{"formula": "Ge", "sg": "Fd-3m, No. 227", "case": "ordered alloy with phosphorus at a site fraction x = 1/16 on the germanium sublattice, neutral Ge15P supercell, space group F-43m", "xc": "RPBE", "lattice constant a_avg expressed for the parent unit cell [angstrom]": 5.819}
{"formula": "gas-phase RuF5···Al(CH3)2Cl adduct formed prior to ligand exchange to RuClF4 and Al(CH3)2F", "case": "2S + 1 = 4", "xc": "PBE0-D3(BJ)//ωB97X-D3(BJ)", "remark": "not checked against measurements", "enthalpy change from the free reactants at 298 K [kJ mol⁻¹]": -140.3}
{"formula": "6L WSe2 with AbA-BcB-CaC-AbA-BcB-AbA stacking", "case": "bottom-up stacking notation, uppercase anions", "xc": "r²SCAN+rVV10", "remark": "not checked against measurements", "Γ-point valence band edge referenced to the upper vacuum level [eV]": -5.056, "share of the VBM partial charge density in layer 1 from the bottom [%]": 0.00, "share of the VBM partial charge density in layer 2 from the bottom [%]": 2, "share of the VBM partial charge density in layer 3 from the bottom [%]": 12, "share of the VBM partial charge density in layer 4 from the bottom [%]": 35, "share of the VBM partial charge density in layer 5 from the bottom [%]": 40}
{"formula": "slab of Si(110) whose top-layer atoms are each capped with one H", "case": "etch step (*Si)(*SiH)2SiI + HI(g) → (*SiH)2SiI2 + *SiH (HI breaking the Si-Si back bond), cell area 1.25 nm²", "xc": "RPBE//r²SCAN+rVV10", "remark": "r2SCAN+rVV10 missed its lab check on barriers", "forward barrier from the adsorbed state [eV]": 2.60, "ΔE_TS vs. isolated reactants [eV]": 2.68, "reverse barrier [eV]": 2.55, "overall barrier height (largest energy of any state relative to any preceding state) [eV]": 2.68}
{"formula": "the reaction Ni(tmeda)Cl2* → NiCl2* + tmeda* on Ni/Si-terminated NiSi(111) precovered with 2.6 Si per nm²", "case": "1.54 nm² cell, tmeda: tetramethylethylenediamine", "xc": "harmonic transition-state theory on r²SCAN+rVV10//rev-vdW-DF2", "remark": "the same calculation in rev-vdW-DF2 missed its lab check on clean surfaces' barriers; the saddle has no imaginary mode on a rigid slab; the surface itself rearranges; DFT didn't follow the whole path; may be too fast, as any rise to the separated fragments isn't counted; may be bound too weakly, as this method favours another spin; further bonds break past the saddle", "log10 of the fraction of gas-phase collisions with the surface that lead to reaction at 300 °C": -0.3}
{"formula": "amorphous In-Ga-Zn oxide (In:Ga:Zn = 2:3:1)", "case": "O atom (bonded to 2 Ga and 1 Zn at 1.85 to 2.11 Å), defect-free, quenched sample 3", "xc": "r²SCAN with semicore states", "remark": "such values missed their lab check; a learned potential made the glass", "¹⁷O NMR quadrupolar coupling parameter C_Q [MHz]": 5.12}
{"formula": "wurtzite GaN", "case": "Fe-O pair (Fe(Ga)–O(N)), charge 0, spin 2, about Cs symmetry, nucleus: Ga with 4 N at 1.90 to 1.96 Å, 3.28 Å from the atom with the most spin", "xc": "HSE06 hybrid DFT", "remark": "the isotropic part lacks core polarization", "⁶⁹Ga A-tensor eigenvalue of least magnitude [MHz]": -2.59, "intermediate-magnitude principal value of the ⁶⁹Ga hyperfine tensor [MHz]": -4.11, "⁶⁹Ga principal hyperfine coupling constant (largest in magnitude) [MHz]": -4.15}
{"formula": "amorphous In3GaZn2O8 with an amorphous Al2O3 overlayer", "case": "Zn atom (bonded to 4 O at 1.87 to 2.01 Å; 2.2 Å from the defect's centre; 2.6 Å into the amorphous In3GaZn2O8 from the interface) at an O vacancy (charge +2; 1.1 Å into the amorphous In3GaZn2O8 from the interface) in a stack", "xc": "r²SCAN ΔSCF on HSE06 geometries", "remark": "atoms' shifts narrowly missed their lab check; one small model of the interface; includes a wider rearrangement of the stack", "Zn 2p core-level shift relative to the same atom in the defect-free structure [eV]": 0.51}
{"formula": "monoclinic ZrO2", "sg": "P21/c", "case": "Pd on Zr's site, charge -3, spin 1/2, about C1 symmetry, nucleus: Zr with 7 O at 1.96 to 2.31 Å, 3.69 Å from the atom with the most spin", "xc": "HSE06 hybrid DFT", "site spin magnetisation (Voronoi-cell integration) [electrons]": 0.008, "l = 0 projected spin population in the atom's PAW sphere [electrons]": 0.001, "d contribution to the site's PAW-sphere spin magnetisation [electrons]": 0.006}
{"formula": "α-cristobalite SiO2(101) with 4.9 single silanols per nm²", "case": "reaction O-W(NtBu)2(NMe2)* + OH → O-W(NtBu)2(OH)* + NMe2 (ligand's substitution by a radical; following O-H* + W(NtBu)2(NMe2)2 → O-W(NtBu)2(NMe2)* + HNMe2; the grafted W is bonded to one O of the surface), 1.63 nm² cell", "xc": "HSE06-D3(BJ)//r²SCAN+rVV10", "remark": "not checked against measurements; depends on whether the radical takes a hydrogen bond; the surface has already gained unpaired spins", "E_a (relative to the adsorbed state) [eV]": 0.41, "energetic span of the reaction path, desorption included (largest rise from any state to a later one) [eV]": 0.73}
{"formula": "rutile GeO2", "sg": "P42/mnm", "case": "C on O's site, charge -1, 1 unpaired electron, no free-carrier scattering, 1e20 defects/cm³", "xc": "PBEsol (partly with r²SCAN force constants) + T-matrix and Boltzmann transport", "remark": "the same calculation in r2SCAN missed its lab check on dopants that give free carriers; the defect's scattering is probably a little low; leaves out scattering by the defect's spin or reorientation", "mean phonon scattering rate at 1.5 THz due solely to defect-induced IFC changes [ns⁻¹]": 0.13, "mean phonon scattering rate at 2 THz due solely to defect-induced IFC changes [ns⁻¹]": 0.37, "mean phonon scattering rate at 3 THz due solely to defect-induced IFC changes [ns⁻¹]": 2.2, "mean phonon scattering rate at 4 THz due solely to defect-induced IFC changes [ns⁻¹]": 17, "mean phonon scattering rate at 6 THz due solely to defect-induced IFC changes [ns⁻¹]": 44, "mean phonon scattering rate at 8 THz due solely to defect-induced IFC changes [ns⁻¹]": 39}
{"formula": "bare Ir(111)", "case": "Cl atom (bonded to In, and to Ir of the surface; one of 2 alike) of intact adsorbed InCl3, coverage 0.98 per nm²", "xc": "r²SCAN on r²SCAN+rVV10 geometries", "remark": "at best metastable, as a reacted form is lower", "initial-state Bader charge of Cl (no core hole) [e]": -0.48, "net Bader charge of the core-ionized chlorine atom, core-hole charge included [e]": 0.01, "adsorbate Bader electron gain in the core-hole state (overstates charge transfer)": 0.63}